Ni2PdPtSi4 in Pm, +1.5% uniaxial strain along [010], other dimensions held by DFT (PBE) → ⟨dNN⟩ 2.372 Å, smallest first-neighbour distance of palladium 2.364 Å, d_max from Pd to its first coordination shell 2.843 Å
Hf4S2Se8Zr in P-3m1 by PET-OMAD-S+D3(BJ) (machine-learned potential) (remark: without LO-TO splitting) → top zone-centre optical mode 309 cm⁻¹
BaCaMn2O6 in P4/mmm by CHGNet 0.3.0 (machine-learned potential) (remark: not the ground state) → elastic stiffness constant C44 48.54 GPa, VRH Poisson's ratio 0.395, aggregate compressional wave velocity VP 5.099 km s⁻¹, S-wave velocity of the polycrystalline material 2.121 km s⁻¹, θD from elastic constants 311.9 K
NbPt3 in Pm-3m by DFT (PBEsol) → elastic stiffness constant C44 98.51 GPa, VRH Poisson's ratio 0.355, aggregate compressional wave velocity VP 4.684 km s⁻¹, S-wave velocity of the polycrystalline material 2.218 km s⁻¹, θD from elastic constants 298.7 K